DFT results

formula  symmetry  system  theory  remark  result
sodium neodymium bismuth oxide (Na₅Nd₃Bi₂O₁₀)  P1̄  -  r2SCAN+rVV10  -  density 6.18 g/cm³; energy above competing phases 19 meV/atom
orthorhombic strontium zirconate  Pnma  -  r2SCAN  -  electronic permittivity by r2SCAN 4.25
iron molybdenum chloride (FeMoCl₆)  P6̄2m  -  the RPA on the spins' coupling (on r2SCAN+U's orbitals)  -  lead of parallel spins by the RPA -137 meV per magnetic atom
lanthanum protactinium boride (LaPaB₈)  P4₂/mnm  -  PBEsol  -  shear modulus 182 GPa; Young's modulus 419 GPa
hafnium tungsten nitride (Hf₃WN₆)  Ibca  -  r2SCAN  -  volume 12.2 Å³/atom
ordered MgSe₀.₆S₀.₄  I4/mmm  -  r2SCAN+rVV10  -  formation energy -1.35 eV/atom
Ba₂SiTe₄  P2₁/m  -  r2SCAN  -  volume 38.2 Å³/atom
Li₃Ga₃Ge₂Si  P4̄m2  -  r2SCAN  -  shear modulus 53.4 GPa; Young's modulus 124 GPa
manganese vanadium oxide (Mn₄VO₁₀)  P4₂/mnm  -  r2SCAN+U  -  largest altermagnetic splitting 0.54 eV; mean altermagnetic splitting 0.082 eV; lead of the best altermagnetic order over the best other 5.1 meV per magnetic atom
CoGeS₄  P1̄  -  r2SCAN+rVV10  -  theoretical least direct gap 0.75 eV
CoRhGe  Cmcm  (001) surface  r2SCAN  -  work function 4.41 eV
Mn₅TeCl₉  P3̄m1  -  r2SCAN+rVV10  the magnetic order is undecided  largest atomic moment 4.45 μB; magnetisation 0.14 T; lead of parallel spins over the best other order -1 meV per magnetic atom